According to HSE06 hybrid DFT, a Si dangling-bond defect with O_3 back-bonding near the interface of nitrided SiO<sub>2</sub> on Si<sub>0.75</sub>Ge<sub>0.25</sub>(110) under strain to Si (6.1 Å into the amorphous SiO2 from interface 1, total charge +1, reaction: Si-H + H on an anion → bare Si + H2) (remark: one path at one site in one model; this method missed its lab check) has an initial state (IS) energy with the zero set at the noninteracting neutral dangling bond, gas-phase H<sub>2</sub> and Si<sub>0.75</sub>Ge<sub>0.25</sub> valence-band-edge hole of -0.71 eV, a saddle-point energy referenced to the lone neutral dangling bond, a free H<sub>2</sub> molecule and a hole at the Si<sub>0.75</sub>Ge<sub>0.25</sub> VBM of -0.16 eV and an energy of the final configuration relative to an isolated uncharged dangling bond, H<sub>2</sub> in vacuum and a hole at the valence-band maximum of Si<sub>0.75</sub>Ge<sub>0.25</sub> of -0.31 eV.
At the PBEsol on r2SCAN+rVV10 geometries level, perovskite SrZrO<sub>3</sub> with 1 W substituting for Zr and 1 Sr vacancy per 8 formula units (zero-stress geometry in P1, lowest-energy atomic arrangement found, axes chosen so that a<sub>pc</sub> ≤ b<sub>pc</sub> ≤ c<sub>pc</sub>) (remark: this method missed its lab check) shows an ε<sub>∞</sub> along a of 4.77, an ε<sub>∞</sub> along b of 4.75 and a c-axis electronic dielectric constant of 4.83.
According to rev-vdW-DF2, MoCl<sub>5</sub>* + Si* → MoCl<sub>4</sub>* + SiCl* on tetragonal MoSi<sub>2</sub>(110) with mixed Mo/Si termination (remark: this method missed its lab check) has an activation energy relative to the separately adsorbed reactants of 0.74 eV.
At the collision theory for hard spheres 5 Å across level, the gas-phase reaction Nb(CH<sub>3</sub>O)<sub>5</sub> + HCOOH → Nb(CH<sub>3</sub>O)<sub>4</sub>(HCOO) + CH<sub>3</sub>OH (remark: not checked against measurements; no saddle was found, and the real rate may be far lower) shows a base-10 logarithm of an upper limit to the limiting high-pressure rate constant k<sub>∞</sub> in cm³ molecule⁻¹ s⁻¹ at 100 °C of -9.5, a base-10 logarithm of an upper limit to the limiting high-pressure rate constant k<sub>∞</sub> in cm³ molecule⁻¹ s⁻¹ at 200 °C of -9.4, a base-10 logarithm of an upper limit to the limiting high-pressure rate constant k<sub>∞</sub> in cm³ molecule⁻¹ s⁻¹ at 300 °C of -9.4 and a base-10 logarithm of an upper limit to the limiting high-pressure rate constant k<sub>∞</sub> in cm³ molecule⁻¹ s⁻¹ at 400 °C of -9.3.